DFT results

## PbGeSi2N4O2 in P1
MACE-MPA-0 (machine-learned potential) results
mean atomic volume: 14.5 A^3/atom

## Cd5S4Se in I-4m2
GGA-PBEsol results
E_form: -0.60 eV per atom